First-principles data

1. Pca2_1 ZrO<sub>2</sub> (111) slab in vacuum (6 cation layers), polar axis c, with 1 × (OH⁻ added on the positive face and H⁺ added on the negative face), doped with 1 Ge for Zr per 46 Å² cell, dopants in the outermost cation layer at the polarization's negative face: PBEsol on r2SCAN+rVV10 geometries (remark: the same calculation in r2SCAN+rVV10 missed its lab check; includes a lasting rearrangement of the host) segregation energy from the film's middle (negative if favorable) -0.479 eV per Ge